DFT results

C7H5BrS2 in P21 was studied in HSE06+D3(BJ), where its computed direct band gap equals 2.133 eV and its direction-averaged hole mass mh (harmonic mean) equals 2.294 mₑ.
W3InO9 in P6mm was studied in PBEsol, where its computed energy band gap equals 0.00 eV.
Within PBEsol, ZrCuAl in Imma is found to have an a-axis length of 5.078 Å, a lattice parameter b of 5.223 Å, a c-axis length of 7.189 Å, a ρ of 6.332 g/cm³ and a mean nearest-neighbour (NN) spacing of 2.695 Å.
C9H4Cl3IO in P-1 (1.5 GPa) was studied in N12, where its computed energy band gap equals 3.33 eV.
Within PBEsol, WTi2O6 in P-31m is found to have a mean atomic volume of 10.4 Å^3/atom.
Fr2HfCl6 in P-3m1 was studied in HSE06, where its ρ equals 4.563 g/cm³, its mean nearest-neighbour (NN) spacing equals 2.740 Å, its a-axis length equals 7.484 Å, its c-axis length equals 6.281 Å and its first-shell ⟨d⟩ at the Cl site equals 2.450 Å.
Within r2SCAN, MoNi7 in P-6m2 is found to have a D(E) averaged from about 0.2 eV below to about 0.2 eV above EF of 1.091 states/eV per atom.
BaFeCoP2O8 in R3 was studied in PBEsol, where its mean atomic volume equals 11.9 Å^3/atom.
CaPdAs in P-6m2 was studied in PBEsol, where its θD from the mean sound velocity equals 272.7 K.
triniobium aluminide in P4/mmm ([110]–[001] shear strain: +4.5%) was studied in r2SCAN-L (remark: doubtful), where its mean Fermi velocity ⟨vF⟩ equals 3.327 10⁵ m/s.
Within LDA, HfZr in P-6m2 (under biaxial strain of +1% in the (0001) plane) is found to have a D(E) averaged from about 0.2 eV below to about 0.2 eV above EF of 0.990 states/eV per atom, a mean Fermi velocity ⟨vF⟩ of 2.925 10⁵ m/s, a strain energy per atom of 2.316 meV per atom and a direction-averaged in-plane stress σip (positive for tension) of 1.796 GPa.
Cs2RbLaF6 in Fm-3m was studied in BLYP (remark: without LO-TO splitting), where its maximum zone-center phonon frequency (no LO-TO splitting) equals 457 1/cm.
Within evGW@r2SCAN, KAlSe2 in I-42d (8 GPa) is found to have a computed energy band gap of 4.83 eV.
AgAuS2 in C2/m was studied in rev-vdW-DF2, where its computed energy band gap equals 0.00 eV.
Cd5Hg2Se7 in R3m was studied in PET-MAD-S 1.6 (machine-learned potential), where its lowest ω_opt(Γ) (< 0 if imaginary) equals 15.71 1/cm.
Within HSEsol, CsAcS2 in P63/mmc is found to have a computed direct band gap of 3.608 eV.
KAgCl3 in R-3c was studied in PET-OMat-S (machine-learned potential), where its mean atomic volume equals 26.5 Å^3/atom.
Within HSE06, Sr2RuFeO6 in C2/m (remark: doubtful: it includes the strain energy of another functional's geometry) is found to have an E_form of -2.04 eV atom⁻¹.
Mo2CrNbN4 in P-3m1 was studied in MACE-MPA-0 (machine-learned potential), where its incompressibility equals 385 GPa.
YSeCl in Pmmn was studied in rev-vdW-DF2, where its G_VRH equals 14.34 GPa, its E_Hill equals 36.72 GPa and its Poisson's ratio from the Hill-averaged bulk and shear moduli equals 0.280.
Within GAM, Ru5CuGa4 in P4/mmm is found to have a D(E) averaged from about 0.2 eV below to about 0.2 eV above EF of 1.144 states/eV per atom.
Cu2InSeS2 in Cc was studied in HSE06, where its D(E) averaged from about 0.4 eV below to about 0.4 eV above EF equals 0.373 states/eV per atom.
Within SOGGA11, Ti2Mn2Ir2GaSi in C222 (↑↑↓ spin order) is found to have a net magnetic moment μ of 0.09 μB per atom.
GaSF in P3m1 was studied in HSE06+D3, where its computed direct band gap equals 4.581 eV and its direction-averaged hole mass mh (harmonic mean) equals 0.546 mₑ.